According to r2SCAN, MnRuCoSi (F-43m) has an electronic DOS in a window of about ±0.2 eV centered on the Fermi energy of 0.461 states/eV per atom, an average Fermi velocity of 1.801 10⁵ m/s, a near-E_F spin polarization of 86.77 % and a highest spin magnetic moment among all atomic sites of 3.136 μB. At the PBEsol level, a (1 1 0)-oriented surface of InFeHf₂ (P4/mmm) (4.3 Å thick film) shows an electronic DOS in a window of about ±0.2 eV centered on the Fermi energy of 0.936 states/eV per atom. At the LDA level, CsCl-type CdAg shows an electronic DOS in a window of about ±0.2 eV centered on the Fermi energy of 0.246 states/eV per atom and an average Fermi velocity of 15.43 10⁵ m/s. At the OFR2 level, MgNb2Ir3 (P4/mmm) shows an electronic DOS in a window of about ±0.2 eV centered on the Fermi energy of 0.806 states/eV per atom. At the r2SCAN+D3(BJ)+SOC level, a (112̄0)-oriented surface of WTa₂TiN₄ (P3m1) (4.3 Å thick film) shows an electronic DOS in a window of about ±0.2 eV centered on the Fermi energy of 0.751 states/eV per atom. At the r2SCAN+SOC level, a (101̄0)-oriented surface of InAu₂La₃Mg₃ (P6̄2m) (13.1 Å thick film) shows an electronic DOS in a window of about ±0.2 eV centered on the Fermi energy of 0.725 states/eV per atom. According to HSE06, MoW₃Ta₃ (R3m) has an electronic DOS in a window of about ±0.2 eV centered on the Fermi energy of 0.552 states/eV per atom. At the HSE06 level, a (112̄0)-oriented surface of RhMg₂Sr (R3m) (6.9 Å thick film) shows an electronic DOS in a window of about ±0.2 eV centered on the Fermi energy of 0.483 states/eV per atom.